| formula | symmetry | theory | formation enthalpy [eV atom⁻¹] |
|---|---|---|---|
| CuPt-ordered GaAlAs2 | R3m | GGA-PBEsol | -0.37 |
| BiMnO(AsO4) | P-1 | HSE06 hybrid DFT | -1.51 |
| Ba3Fe3Ge2NbO14 | P321 | HSE06 hybrid DFT | -2.34 |
| Co4Ga13 | C2/m | r2SCAN meta-GGA | -0.09 |
| ZrPd6Au | P4/mmm | r2SCAN meta-GGA | -0.49 |
| Y2Ge2O7 | P-1 | r2SCAN meta-GGA | -2.82 |
| CaMg2As2 | P-3m1 | r2SCAN meta-GGA | -1.14 |
| BiSc4Se3 | Pmmm | r2SCAN meta-GGA | -1.52 |
| Hg3In2Se6 | R3 | r²SCAN+rVV10 | -0.43 |
| W7Mo24Zn | Fm-3m | r2SCAN meta-GGA | 0.02 |
| Ni4Ga3Si | R3 | r2SCAN meta-GGA | -0.43 |
| sulvanite-type Cu3NbS4 | - | HSE06 hybrid DFT | -0.74 |
| Zn5Al2S8 | C2 | r2SCAN meta-GGA | -1.06 |
| Zr4Re3 | P6/mmm | r2SCAN meta-GGA | -0.29 |
| Zr3TiAs4 | Pm-3m | r2SCAN meta-GGA | -1.18 |
| Ti5Co6Cu | Immm | r2SCAN meta-GGA | -0.32 |
| Ni2Be | I4/mmm | GGA-PBEsol | -0.32 |
| SrLa4ON4 | I4/mmm | r2SCAN meta-GGA | -1.81 |
| KPb2(CO3)2F | P6_3/mmc | r²SCAN+rVV10 | -1.80 |
| RhAl31Bi16Sb16 | C2 | r²SCAN+rVV10 | -0.08 |
| pyrochlore Hg2Nb2O7 | - | r²SCAN+rVV10 | -2.05 |
| KCuZrS3 | Cmcm | r²SCAN+rVV10 | -1.51 |
| HgNi7C32O32 | R3 | r²SCAN+rVV10 | -0.60 |
| La2NiSb2 | P6_3/mmc | GGA-PBEsol | -1.02 |